| compound | space group | method | ΔHf [eV per atom] |
|---|---|---|---|
| Ni2PdRuSi4 | No. 6 | LDA | -0.63 |